Computed values

## 4H-polytype SiC, (000-1) surface with bilayer steps, remaining dangling bonds terminated by H, reaction BH2* → BH* + H* (decomposition of an adsorbed fragment; the group's H moves to a surface Si atom that is two bonds from its site) at two neighbouring atoms of a step's edge (Si-BH2 and bare Si), in-plane supercell area 2.62 nm²
transition-state theory on rev-vdW-DF2//r2SCAN+rVV10 results
remark: r2SCAN+rVV10 missed its lab check on barriers; a higher saddle may lie on the way
log10 of k in 1/s for the activated step at a temperature of 1100 °C: 10.0
log10 of k in 1/s for the activated step at a temperature of 1350 °C: 10.4
log10 of k in 1/s for the activated step at a temperature of 1600 °C: 10.7

## α-cristobalite SiO2(101) with 4.9 single silanols per nm², reaction O-WCl4* + NH3 → O-WCl3(NH2)* + HCl (co-reactant's ligand exchange; following O-H* + WCl5 → O-WCl4* + HCl; the grafted W is bonded to one O and one OH of the surface), 1.63 nm² cell
transition-state theory on HSE06-D3(BJ)//r2SCAN+rVV10 results
remark: r2SCAN+rVV10 missed its lab check on barriers; a lower path may exist; the products lie above the transition state; the saddle may be that of another motion
log₁₀ of the first-order rate constant for reaction from the adsorbed state, in s⁻¹, at 100 °C: -4.7
log₁₀ of the first-order rate constant for reaction from the adsorbed state, in s⁻¹, at 200 °C: -0.6
log₁₀ of the first-order rate constant for reaction from the adsorbed state, in s⁻¹, at 300 °C: 2.0
log₁₀ of the first-order rate constant for reaction from the adsorbed state, in s⁻¹, at 400 °C: 3.9

## a-Si$_{2}$N$_{2}$O slab carrying 1.7 NH$_{2}$, 3.4 OH and 3.4 NH per nm² of surface, etch step (*NH)2(*O)SiF + HF(g) + NH3(g) → (*NH)2SiF2 + *OH + NH3(g) (HF breaking the Si-O back bond, with NH3 as the proton's relay), Si–F = 1.59 Å, Si–O = 1.64 Å and Si–N = 1.69/1.71 Å at the reacting Si before scission of its 1.64 Å bond, 1.18 nm² supercell
transition-state theory on HSE06-D3(BJ)//r2SCAN+rVV10 results
remark: r2SCAN+rVV10 missed its lab check on barriers; a proton is already shared or passed in the adsorbed state; its edge-sharing tetrahedra may be unusually reactive; one patch of a glass that a learned potential made; one site of one small amorphous model; the surface is metastable, as it has a lower form
base-10 logarithm of the first-order rate constant in s⁻¹ for reaction of the adsorbed reactant at 25 °C: -11.7
base-10 logarithm of the first-order rate constant in s⁻¹ for reaction of the adsorbed reactant at 250 °C: -1.6
base-10 logarithm of the first-order rate constant in s⁻¹ for reaction of the adsorbed reactant at 600 °C: 3.7

## β-Si3N4(0001) with 6.0 NH2 and 6.0 NH per nm², etch step (*N)2SiF2 + H(g) → (*N)SiF2• + *NH (H• breaking the Si-N back bond, from the N side; once the site has reacted with 1 HF; the site also has a dative bond to *NH2), 1.50 nm² cell
transition-state theory on rev-vdW-DF2//r2SCAN+rVV10 results
remark: r2SCAN+rVV10 missed its lab check on barriers; semilocal DFT tends to lower or remove radicals' barriers
log10 of the first-order rate constant in s⁻¹ for reaction of the adsorbed reactant at 25 °C: 5.2

## otherwise H-covered diamond(111), reaction SiH3* → SiH2* + H* (decomposition of an adsorbed fragment; the group's H moves to a surface C atom that is two bonds from its site) at two neighbouring top atoms (C-SiH3 and bare C), 0.88 nm² cell
transition-state theory on RPBE//r2SCAN+rVV10 results
remark: r2SCAN+rVV10 missed its lab check on barriers
decimal log of the per-second rate constant for surmounting the reaction barrier at 700 °C: 10.6
decimal log of the per-second rate constant for surmounting the reaction barrier at 900 °C: 11.0
decimal log of the per-second rate constant for surmounting the reaction barrier at 1100 °C: 11.3

## clean Si$_{0.75}$Ge$_{0.25}$(001)-(2×1) at the in-plane lattice constant of Si (−1.0% strain), reaction Te (adatom) + Si (top layer) → Te (top layer) + Si (adatom) (an adatom's exchange into the top layer), in-plane supercell area 2.36 nm²
transition-state theory on RPBE//r2SCAN+rVV10 results
remark: not checked against measurements; a bare dimer is flat rather than buckled in some state; one random arrangement of the alloy; this method's largest rise lies between other states
log10 of the rate constant in s⁻¹ from an intermediate at 400 °C: -0.8
log10 of the rate constant in s⁻¹ from an intermediate at 600 °C: 2.4
log10 of the rate constant in s⁻¹ from an intermediate at 800 °C: 4.3
log10 of the rate constant in s⁻¹ from an intermediate at 1000 °C: 5.7

## (2×1)-reconstructed Si(100) surface with each dimer atom capped by a single F, etch step (*Si)2(*SiF)SiF + HF(g) → (*Si)2SiF2 + *SiHF (HF breaking the Si-Si dimer bond; biaxially strained by +2%), A$_{cell}$ = 1.23 nm²
transition-state theory on HSE06-D3(BJ)//r2SCAN+rVV10 results
remark: r2SCAN+rVV10 missed its lab check on barriers
base-10 logarithm of the first-order rate constant in s⁻¹ for reaction of the adsorbed reactant at 25 °C: -13.1
base-10 logarithm of the first-order rate constant in s⁻¹ for reaction of the adsorbed reactant at 250 °C: -2.2
base-10 logarithm of the first-order rate constant in s⁻¹ for reaction of the adsorbed reactant at 600 °C: 3.7

## Ge(100)-(2×1), with one SH and one H on each dimer, and every SH on the same side of the row, reaction S-H* + InMe3 → S-InMe2* + CH4 (first ligand exchange), 1.28 nm² cell
transition-state theory on ωB97M-V//r2SCAN+rVV10 with a CCSD(T) cluster correction results
remark: r2SCAN+rVV10 missed its lab check on barriers
log₁₀ of the first-order rate constant for reaction from the adsorbed state, in s⁻¹, at 300 °C: 5.9
log₁₀ of the first-order rate constant for reaction from the adsorbed state, in s⁻¹, at 400 °C: 6.9

## hydroxylated rutile SnO2(110), with 4.7 terminal OH and 4.7 bridging OH per nm², etch step *Sn + *OH + HCl(g) + H2O(g) → *Sn-Cl + H2O(g) + H2O(g) (HCl turning OH into H2O, with H2O as the proton's relay), 1.29 nm² cell
transition-state theory on HSE06-D3(BJ)//r2SCAN+rVV10 results
remark: not checked against measurements; a barrierless path may exist; may be too low, as electrons may enter the slab's coarsely sampled conduction band; sensitive to the slab's thickness; the products lie above the transition state
log10 of the barrier-crossing rate constant in s⁻¹, from an intermediate, at 25 °C: 0.8
log10 of the barrier-crossing rate constant in s⁻¹, from an intermediate, at 250 °C: 5.9
log10 of the barrier-crossing rate constant in s⁻¹, from an intermediate, at 600 °C: 8.5

## hydroxylated monoclinic ZrO2(-111), with 4.5 bridging OH per nm², reaction O-H* + Zr(NEt2)4 → O-Zr(NEt2)3* + HNEt2 (first ligand exchange), 1.33 nm² cell
transition-state theory on HSE06-D3(BJ)//r2SCAN+rVV10 results
remark: r2SCAN+rVV10 missed its lab check on barriers; a barrierless path may exist
log10 of the first-order rate constant in s⁻¹ for barrier crossing from the adsorbed state at 100 °C: 11.3
log10 of the first-order rate constant in s⁻¹ for barrier crossing from the adsorbed state at 200 °C: 11.6
log10 of the first-order rate constant in s⁻¹ for barrier crossing from the adsorbed state at 300 °C: 11.8
log10 of the first-order rate constant in s⁻¹ for barrier crossing from the adsorbed state at 400 °C: 11.9

## ZnF$_{2}$(110) carrying one additional ZnF$_{2}$ formula unit, ligand transfer F* + SiHCl(CH3)2 → Cl* + SiHF(CH3)2, which hands Cl to the added Zn atom (originally bonded to 5 F), 1.65 nm² slab cell
transition-state theory on HSE06-D3(BJ)//r2SCAN+rVV10 results
remark: r2SCAN+rVV10 missed its lab check on barriers
log10 of the first-order rate constant in s⁻¹ for reaction of the adsorbed reactant at 150 °C: 6.5
log10 of the first-order rate constant in s⁻¹ for reaction of the adsorbed reactant at 250 °C: 7.7
log10 of the first-order rate constant in s⁻¹ for reaction of the adsorbed reactant at 350 °C: 8.5

## amorphous AlF3, ligand transfer F* + AlH(CH3)2 → H* + AlF(CH3)2, which hands H to a top Al atom (originally bonded to 5 F), 1.39 nm² cell
transition-state theory on HSE06-D3(BJ)//r2SCAN+rVV10 results
remark: r2SCAN+rVV10 missed its lab check on barriers; a higher saddle may lie on the way; one site of one small amorphous model; the barrier may be largely the molecule's release from another site; the products lie above the transition state
log10 of the first-order rate constant in s⁻¹ for reaction of the adsorbed reactant at 150 °C: 1.6
log10 of the first-order rate constant in s⁻¹ for reaction of the adsorbed reactant at 250 °C: 3.8
log10 of the first-order rate constant in s⁻¹ for reaction of the adsorbed reactant at 350 °C: 5.3